First-principles data

At the DFT-r2SCAN level, Ag at the Σ3(111)[1-10] coherent twin boundary in fcc Cu (replacing Cu, 6.02 solute atoms per nm²) (remark: the solute's site lies off the boundary plane) shows a shortest Ag-Cu distance of 2.53 Å, a Bader charge of the Ag solute of -0.18 e and an expansion normal to the boundary, relative to the clean one of 0.20 Å.